Relaxed structures from a DFT study of the reaction MoBr4* → MoBr3* + Br* on Si-terminated Mo3Si(110) precovered with 7.4 Cl per nm²

They can include metastable forms and reference structures, such as a clean host or a free molecule. Learned potentials proposed many of the starting structures, and made any amorphous part.

A slab (Cl10Mo48Si24), relaxed in rev-vdW-DF2 with the first 32 atoms held:
82
Lattice="11.9807 0 0 -3.9936 11.2955 0 0 0 25" pbc="T T F"
Si 5.99 0 6
Si 9.984 1.412 6
Si 1.997 2.824 6
Si 5.99 4.236 6
Si -1.997 5.648 6
Si 1.997 7.06 6
Si 5.99 8.472 6
Si -1.997 9.884 6
Mo 0.499 0.706 6.865
Mo 3.494 0.706 6.865
Mo -0.499 3.53 6.865
Mo 8.486 3.53 6.865
Mo 4.493 6.354 6.865
Mo 7.488 6.354 6.865
Mo 0.499 9.178 6.865
Mo 3.494 9.178 6.865
Mo 7.987 0.706 7.729
Mo 5.99 2.118 7.729
Mo 3.994 3.53 7.729
Mo 1.997 4.942 7.729
Mo 0 6.354 7.729
Mo -1.997 7.766 7.729
Mo 7.987 9.178 7.729
Mo 5.99 10.589 7.729
Mo 1.498 2.118 8.594
Mo 10.483 2.118 8.594
Mo 6.489 4.942 8.594
Mo 9.485 4.942 8.594
Mo 2.496 7.766 8.594
Mo 5.491 7.766 8.594
Mo -1.498 10.589 8.594
Mo 1.498 10.589 8.594
Si 3.994 1.419 9.415
Si 7.975 2.845 9.444
Si 4.008 5.631 9.416
Si 8.006 7.074 9.414
Si -0.017 8.474 9.45
Si -3.98 11.294 9.421
Si 0.01 4.234 9.459
Si 3.99 9.897 9.45
Mo 9.422 0.667 10.342
Mo 6.524 0.817 10.311
Mo 2.562 3.608 10.343
Mo 1.459 6.307 10.32
Mo -1.452 6.393 10.332
Mo 6.541 9.269 10.294
Mo 5.437 3.409 10.399
Mo -2.528 9.11 10.397
Mo 5.997 6.376 11.048
Mo 2.002 0.723 11.106
Mo -0.034 2.106 11.096
Mo 8.006 4.942 11.145
Mo 3.992 7.776 11.136
Mo 2.008 9.169 11.128
Mo 0.031 10.619 11.121
Mo 9.974 3.51 11.166
Mo 3.602 5.169 12.009
Mo 8.363 7.543 12.021
Mo 7.522 10.749 12.016
Mo 0.422 4.902 12.06
Mo -0.363 7.835 12.064
Mo 4.478 10.552 12.092
Mo 4.299 1.828 12.219
Mo 7.607 2.264 12.2
Si 6.099 0.004 12.657
Si 1.925 2.814 12.654
Si 6.029 4.313 12.657
Si 5.993 8.529 12.677
Si -1.885 9.899 12.751
Si 10 1.397 12.893
Si -1.956 5.656 12.861
Si 1.988 7.042 12.863
Cl 4.817 4.989 14.324
Cl -3.26 10.724 14.278
Cl 1.167 3.752 14.433
Cl 7.229 7.733 14.35
Cl -0.725 8.811 14.393
Cl 7.361 2.664 14.538
Cl 4.101 1.763 14.564
Cl 10.419 1.666 14.932
Cl 9.799 5.365 14.928
Cl 2.379 7.455 14.897
